H-transfer step from adsorbed CH2CHCCH2 to the Mo(110) surface, CH2CHCCH2* → CH2CHCCH* + H* / harmonic transition-state theory on r2SCAN+rVV10//rev-vdW-DF2 (remark: the same calculation in rev-vdW-DF2 missed its lab check on barriers) / log10(kf/s⁻¹) at 200 °C 11.3 / log10(kf/s⁻¹) at 300 °C 11.6 / log10(kf/s⁻¹) at 400 °C 11.9 / log10 of the site-normalized backward rate constant in s⁻¹ at unit coverages, 300 °C 3.6
H-transfer step from adsorbed CH3C(CH2)NH2 to the Rh(111) surface, CH3C(CH2)NH2* → CH3C(CH)NH2* + H* / harmonic transition-state theory on rev-vdW-DF2 (remark: this method missed its lab check on barriers) / log10(kf/s⁻¹) at 200 °C 10.4 / log10(kf/s⁻¹) at 300 °C 10.8 / log10(kf/s⁻¹) at 400 °C 11.1 / log10 of the site-normalized backward rate constant in s⁻¹ at unit coverages, 300 °C 7.7 / log10 of the reaction probability per incident gas molecule at 300 °C 0.0
surface reaction Al(CH3CH(CH2)CH3)3(ads) + Ti(CH3)Cl3(ads) → Al(CH3CH(CH2)CH3)3Cl(ads) + Ti(CH3)Cl2(ads) on Al-terminated γ-TiAl(110) / harmonic transition-state theory on r2SCAN+rVV10//rev-vdW-DF2 (remark: the same calculation in rev-vdW-DF2 missed its lab check on barriers; the saddle is only one stage's, and another may be higher; DFT didn't follow the whole path; the slab's lower magnetic state isn't used) / log10 k_fwd (s⁻¹ per site, unit coverages) at 200 °C 7.0 / log10 k_fwd (s⁻¹ per site, unit coverages) at 300 °C 8.3 / log10 k_fwd (s⁻¹ per site, unit coverages) at 400 °C 9.3
the reaction cyclo[C(C(C)(CH2))CHCHC(CO)CHCH]* → cyclo[C(C(C)(CH2))CHCHCCHCH]* + CO* on Ru(10-11) / harmonic transition-state theory on RPBE//rev-vdW-DF2 / log10(kf/s⁻¹) at 200 °C 8.0 / log10(kf/s⁻¹) at 300 °C 9.2 / log10(kf/s⁻¹) at 400 °C 10.0 / log10 of the site-normalized backward rate constant in s⁻¹ at unit coverages, 300 °C 6.0
reaction CH3C* → CH3* + C* on Si-terminated HfSi(210) (axes b < c < a) / harmonic transition-state theory on r2SCAN+rVV10//rev-vdW-DF2 (remark: the same calculation in rev-vdW-DF2 missed its lab check on barriers) / log10(kf/s⁻¹) at 200 °C -8.5 / log10(kf/s⁻¹) at 300 °C -4.7 / log10(kf/s⁻¹) at 400 °C -1.9
the reaction CH3CH2OH* → CH2CH2OH* + H* on Ir(111) precovered with 11.6 F per nm², 1.03 nm² cell / harmonic transition-state theory on rev-vdW-DF2 (remark: this method missed its lab check on clean surfaces' barriers) / log10(kf/s⁻¹) at 200 °C 8.1 / log10(kf/s⁻¹) at 300 °C 8.9 / log10(kf/s⁻¹) at 400 °C 9.4 / log10 of the site-normalized backward rate constant in s⁻¹ at unit coverages, 300 °C 7.6
CH2NH2(a) → CHNH2(a) + H(a) on CoSi2(110)-Co/Si / harmonic transition-state theory on r2SCAN+rVV10//rev-vdW-DF2 (remark: the same calculation in rev-vdW-DF2 missed its lab check on barriers) / log10(kf/s⁻¹) at 200 °C 3.3 / log10(kf/s⁻¹) at 300 °C 5.0 / log10(kf/s⁻¹) at 400 °C 6.2 / log10 of the site-normalized backward rate constant in s⁻¹ at unit coverages, 300 °C 5.9
decomposition SiCl3F* → SiCl2F* + Cl* over Ni-terminated δ-Ni2Si(100), indexed with b < a < c / harmonic transition-state theory on RPBE//rev-vdW-DF2 (remark: the reactant is unbound in this method, so this means little) / log10(kf/s⁻¹) at 200 °C 8.1 / log10(kf/s⁻¹) at 300 °C 8.8 / log10(kf/s⁻¹) at 400 °C 9.4
the reaction cyclo[CH(SiH2)CHCHCHCH]* → (Cp)* + SiH2* on Si-terminated C49-TiSi2(021) (axes a < c < b) / harmonic transition-state theory on RPBE//rev-vdW-DF2 / log10(kf/s⁻¹) at 200 °C 12.0 / log10(kf/s⁻¹) at 300 °C 12.6 / log10(kf/s⁻¹) at 400 °C 13.0 / log10 of the site-normalized backward rate constant in s⁻¹ at unit coverages, 300 °C 10.0
CH3OH(ads) → CH2OH(ads) + H(ads) on Si-terminated tetragonal MoSi2(112) / harmonic transition-state theory on RPBE//rev-vdW-DF2 / log10(kf/s⁻¹) at 200 °C -3.5 / log10(kf/s⁻¹) at 300 °C -0.7 / log10(kf/s⁻¹) at 400 °C 1.3 / log10 of the site-normalized backward rate constant in s⁻¹ at unit coverages, 300 °C -5.1 / log10 of the reaction probability per incident gas molecule at 300 °C -15.7
HCHO(a) → HCO(a) + H(a) on NiAl(110)-Al/Ni / harmonic transition-state theory on optB88-vdW//rev-vdW-DF2 (remark: the same calculation in rev-vdW-DF2 missed its lab check on barriers) / log10(kf/s⁻¹) at 200 °C 5.8 / log10(kf/s⁻¹) at 300 °C 7.2 / log10(kf/s⁻¹) at 400 °C 8.1 / log10 of the site-normalized backward rate constant in s⁻¹ at unit coverages, 300 °C 8.5 / log10 of the reaction probability per incident gas molecule at 300 °C -0.2
SiH(ads) → H(ads) + Si(ads) on NiSi(111) (Ni/Si termination) / harmonic transition-state theory on r2SCAN+rVV10//rev-vdW-DF2 (remark: the same calculation in rev-vdW-DF2 missed its lab check on barriers) / log10(kf/s⁻¹) at 200 °C 7.5 / log10(kf/s⁻¹) at 300 °C 8.5 / log10(kf/s⁻¹) at 400 °C 9.2 / log10 of the site-normalized backward rate constant in s⁻¹ at unit coverages, 300 °C 5.6
Al(Me-amd)I2* → Al(Me-amd)I* + I* on the Al/Co-terminated CoAl(110) surface, Me-amd: N,N'-dimethylacetamidinate / harmonic transition-state theory on RPBE//rev-vdW-DF2 (remark: an adsorbate has partly split) / log10(kf/s⁻¹) at 200 °C 11.2 / log10(kf/s⁻¹) at 300 °C 11.5 / log10(kf/s⁻¹) at 400 °C 11.6
F-transfer step from adsorbed WF4 to the W(110) surface, WF4* → WF3* + F* / harmonic transition-state theory on rev-vdW-DF2 (remark: this method missed its lab check on barriers) / log10(kf/s⁻¹) at 200 °C 5.8 / log10(kf/s⁻¹) at 300 °C 7.1 / log10(kf/s⁻¹) at 400 °C 7.9 / log10 of the site-normalized backward rate constant in s⁻¹ at unit coverages, 300 °C 4.7 / log10 of the reaction probability per incident gas molecule at 300 °C 0.0
dissociation of adsorbed Ru(CH3)F4 into adsorbed RuF4 and CH3 on the Al-terminated RuAl(100) surface / harmonic transition-state theory on rev-vdW-DF2 (remark: this method missed its lab check on barriers; further bonds break past the saddle) / log10(kf/s⁻¹) at 200 °C -12.4 / log10(kf/s⁻¹) at 300 °C -8.0 / log10(kf/s⁻¹) at 400 °C -4.9 / log10 of the site-normalized backward rate constant in s⁻¹ at unit coverages, 300 °C -11.0